Task: estimate the DFT (r2SCAN) result for an In atom (with a share of the trapped electrons; neighbours O at 2.13, 2.15, 2.16 and 2.44 Å; nearest metal Ga at 2.69 Å; 3.5 Å from the defect) at interstitial H (charge -1; as a hydroxyl; nearest metals Zn at 2.5 Å, In at 2.6 Å, In at 2.6 Å, Zn at 2.9 Å and Ga at 3.0 Å) in amorphous In-Ga-Zn oxide (In:Ga:Zn = 2:2:1) (remark: not checked against measurements; a learned potential made the glass; metals trap two of the electrons, and in HSE06 such forms are almost never as stable as charge +1; includes a lasting rearrangement of the glass; without the cell's charged background, about 0.2 eV higher per unit of positive charge; with the core hole its sign may differ).
Answer: initial-state In 1s binding-energy shift (relative to its element's mean in the defect-free film) 0.04 eV and initial-state In 1s binding-energy shift (relative to the same atom without the defect) -0.08 eV